Computed values

Hf$_2$Mn$_4$Zn$_3$C$_3$ (C2/m) was studied in r2SCAN meta-GGA, where its V/N equals 12.5 Å^3/atom.